| crystal | symmetry | theory | result |
|---|---|---|---|
| Cs₂PbCl₂Br₂ | I4/mmm | mBEEF | mean electron mass 0.36 electron masses |
| Mg2CuGaTe4 | I-42m | PET-OMAD-S (machine-learned potential) | volume 30.0 Å³ per atom |
| Al₃GaC₂O₂ | Fmm2 | PET-OMAD-S (machine-learned potential) | volume 11.4 Å³ per atom |
| BaIr2BAs | I4mm | PET-OMat-S (machine-learned potential) | shear modulus (Hill average) 50.50 GPa; Young's modulus (Hill average) 125.5 GPa; elastic constant C11 223.6 GPa; elastic constant C12 79.85 GPa; elastic constant C13 40.66 GPa; elastic constant C33 77.22 GPa |